Computed values

Compound; Case; Method; Remark; Bond distance of the new Cl–Al bond in the final state [Å]
amorphous Al2O3 with 7.2 F/nm²; ligand transfer F* + SiCl3(CH3) → Cl* + SiFCl2(CH3), which hands Cl to a top Al atom (originally bonded to 2 O and 2 F), periodic surface cell, 1.11 nm² in area; r2SCAN+rVV10; "one patch of a glass that a learned potential made; the surface is metastable, as it has a lower form"; 2.08
defective α-AlF3(01-12) surface with one AlF3 added as an ad-unit; ligand transfer F* + TiCl4 → Cl* + TiFCl3, which hands Cl to the added Al atom (originally bonded to 5 F), periodic surface cell, 1.92 nm² in area; r2SCAN+rVV10; -; 2.06